Simulation summary

SrCuOS (Pm), -3% uniaxial strain along [100], other dimensions held
functional: RPBE
N(E) within ~0.2 eV of EF: 0.362 states/eV per atom

RuCoSi4 (P4/mmm), at 8 GPa
functional: PW91
N(E) within ~0.2 eV of EF: 0.399 states/eV per atom

TaRuBa2O6 (P4/mmm), +1.2% biaxial strain in the (001) plane
functional: PBEsol
N(E) within ~0.2 eV of EF: 0.301 states/eV per atom
spin polarization ratio near the Fermi energy: -33.18 %
maximum local spin moment: 0.797 μ_B
energy relative to the unstrained structure: 4.445 meV/atom
direction-averaged in-plane stress σip (positive for tension): 4.615 GPa

NbTaS3Se (P3m1)
functional: PBE+D3(BJ)
N(E) within ~0.2 eV of EF: 0.833 states/eV per atom

La3Sn (Pm-3m)
functional: PBEsol
N(E) within ~0.2 eV of EF: 1.342 states/eV per atom
average Fermi velocity: 3.294 10⁵ m/s
modulus of rigidity (Hill average): 26.86 GPa
E_VRH: 68.11 GPa
elastic tensor component C11: 73.57 GPa
elastic tensor component C12: 36.58 GPa

Ru2ThGe2 (I4/mmm)
functional: LDA
N(E) within ~0.2 eV of EF: 0.487 states/eV per atom

NbTiZrN3 (Imm2), -0.8% biaxial strain in the (001) plane
functional: RPBE
N(E) within ~0.2 eV of EF: 0.404 states/eV per atom
energy relative to the unstrained structure: 1.967 meV/atom
direction-averaged in-plane stress σip (positive for tension): -3.961 GPa

PbGeCTe, sheet, +2% biaxial strain in its plane
functional: PBE
N(E) within ~0.2 eV of EF: 0.241 states/eV per atom
mean in-plane stress (σxx + σyy)/2 (negative in compression): 4.050 N/m

SbGaP2 (Pmmn)
functional: LAK
remark: doubtful
N(E) within ~0.2 eV of EF: 0.304 states/eV per atom

Mn2BaSrO5 (Pmmm)
functional: PBE
N(E) within ~0.2 eV of EF: 0.137 states/eV per atom
spin polarization ratio near the Fermi energy: 35.01 %
maximum local spin moment: 3.393 μ_B

NiHfSi2 (P4/mmm)
functional: PBEsol
N(E) within ~0.2 eV of EF: 0.453 states/eV per atom
average Fermi velocity: 5.199 10⁵ m/s

SnTiMoTe6 (Cm)
functional: LDA
remark: doubtful
N(E) within ~0.2 eV of EF: 0.467 states/eV per atom